Computed values

* amorphous SiBCN containing 8 atomic percent hydrogen (modeled as Si28B24N54C8H10), reaction B-C + CH3OH → B-OCH3 + H-C of one molecule with one B-C bond, at one representative 1.55 Å B–C bond, attacked B coordinated by 2 N and 1 C, leaving C by 2 B and 2 Si at 99°, 111° and 118° to that bond: PBE0-D3(BJ) on r²SCAN+rVV10 geometries (remark: the glass is a bond-switching model; this glass's gap and easiest reactions may be those of defects) calculated gap of the cell at Γ (before the molecule comes) 4.09 eV, calculated gap of the cell at Γ (with the molecule beside it, before it reacts) 4.11 eV, calculated gap of the cell at Γ (at the transition state) 4.15 eV, calculated gap of the cell at Γ (in the product) 4.25 eV
* a-SiCN:H with 21 at.% H (modeled as Si46N32C26H28), reaction Si-H + HBr → Si-Br + H2 of one molecule with one Si-H bond, at one 1.49 Å bond picked for a low transition state, with the attacked Si bonded to H at 1.49, N at 1.81, C at 1.94 and C at 2.13 Å, and the leaving H to 1 Si: PBE0-D3(BJ) on r²SCAN+rVV10 geometries (remark: the glass is a bond-switching model; this glass's gap and easiest reactions may be those of defects; the highest of 2 saddles) calculated gap of the cell at Γ (at the transition state) 2.22 eV
* Si-rich hydrogenated amorphous silicon nitride (a-SiN:H, 13 at.% H, Si52N56H16 supercell), reaction Si-H + HCl → Si-Cl + H2 of one molecule with one Si-H bond, for one typical Si–H bond of length 1.48 Å, with Si bound to 1 H and 3 N and the departing H bound to 1 Si: PBE0-D3(BJ) on r²SCAN+rVV10 geometries (remark: the glass is a bond-switching model) calculated gap of the cell at Γ (before the molecule comes) 3.99 eV, calculated gap of the cell at Γ (with the molecule beside it, before it reacts) 3.97 eV, calculated gap of the cell at Γ (at the transition state) 3.93 eV, calculated gap of the cell at Γ (in the product) 3.99 eV
* amorphous carbon-doped silicon oxide (SiCOH) with a methyl/Si molar ratio of one third (represented by Si30C10O55H30), reaction Si-CH3 + HBr → Si-Br + CH4 of one molecule with one Si-CH3 bond, at one 1.84 Å Si–C linkage selected for a low-energy final state, target Si bonded to 3 O and 1 C, leaving C to 3 H and 1 Si, with Si–C–X angles of 111°, 111° and 111°: PBE0-D3(BJ) on r²SCAN+rVV10 geometries (remark: the glass is a bond-switching model) calculated gap of the cell at Γ (before the molecule comes) 8.08 eV, calculated gap of the cell at Γ (with the molecule beside it, before it reacts) 7.46 eV, calculated gap of the cell at Γ (at the transition state) 4.89 eV, calculated gap of the cell at Γ (in the product) 7.58 eV
* amorphous Zn2SiO4, reaction Zn-O + CH3OH → Zn-OCH3 + H-O of one molecule with one Zn-O bond, at one 2.01 Å bond picked as typical, with the attacked Zn bonded to 4 O, and the leaving O to 1 Si and 3 Zn at angles of 95°, 123° and 135° to the bond: PBE0-D3(BJ) on r²SCAN+rVV10 geometries (remark: a learned potential made the glass) calculated gap of the cell at Γ (before the molecule comes) 4.85 eV, calculated gap of the cell at Γ (with the molecule beside it, before it reacts) 4.70 eV, calculated gap of the cell at Γ (at the transition state) 4.80 eV, calculated gap of the cell at Γ (in the product) 4.84 eV
* a-ZnSnO3, reaction Sn-O + H2 → Sn-H + H-O of one molecule with one Sn-O bond, at one representative 2.18 Å Sn–O bond, attacked Sn coordinated by 6 O, leaving O by 1 Zn and 2 Sn at 96° and 118° to that bond: PBE0-D3(BJ) on r²SCAN+rVV10 geometries (remark: a learned potential made the glass; reducing the cations instead may be far more favourable; the molecule falls apart with no barrier) calculated gap of the cell at Γ (in the product) 3.04 eV
* a-InGaZnO4, reaction In-O + HBr → In-Br + H-O of one molecule with one In-O bond, one representative site: d(In–O) = 2.08 Å, attacked In neighbors 6 O, leaving O neighbors 2 Ga + 2 In, ∠In–O–X = 104°, 122°, 131° from this bond: PBE0-D3(BJ) on r²SCAN+rVV10 geometries (remark: a learned potential made the glass; the molecule falls apart with no barrier; the attacked bond doesn't fully break) calculated gap of the cell at Γ (in the product) 3.29 eV
* a-SnO2, reaction Sn-O + NH3 → Sn-NH2 + H-O of one molecule with one Sn-O bond, attack on the Sn of an SnO5 unit at one 2.05 Å bond chosen for a low saddle point, leaving O shared by 3 Sn at 106° and 126° to that bond: PBE0-D3(BJ) on r²SCAN+rVV10 geometries (remark: a learned potential made the glass; the attacked bond doesn't fully break) calculated gap of the cell at Γ (at the transition state) 3.08 eV, calculated gap of the cell at Γ (in the product) 3.02 eV
* a-La2Si2O7, reaction La-O + HCl → La-Cl + H-O of one molecule with one La-O bond, at one 2.43 Å bond chosen for a low-lying TS, where the attacked La has 9 O neighbors and the leaving O has 1 Si and 2 La, at 103° and 110° to the bond: r²SCAN+rVV10 (remark: a learned potential made the glass) calculated gap of the cell at Γ (before the molecule comes) 4.59 eV
* a-LaAlO3, reaction La-O + HBr → La-Br + H-O of one molecule with one La-O bond, at one representative 2.36 Å La–O bond, attacked La coordinated by 8 O, leaving O by 4 La at 106°, 106° and 112° to that bond: r²SCAN+rVV10 (remark: a learned potential made the glass) calculated gap of the cell at Γ (before the molecule comes) 3.95 eV
* amorphous TiSi2O6, reaction Ti-O + NH3 → Ti-NH2 + H-O of one molecule with one Ti-O bond, at one 1.79 Å bond picked as typical, with the attacked Ti bonded to 4 O, and the leaving O to 1 Si and 1 Ti at an angle of 129° to the bond: PBE0-D3(BJ) on r²SCAN+rVV10 geometries (remark: a learned potential made the glass; the attacked bond doesn't fully break) calculated gap of the cell at Γ (at the transition state) 4.98 eV, calculated gap of the cell at Γ (in the product) 5.64 eV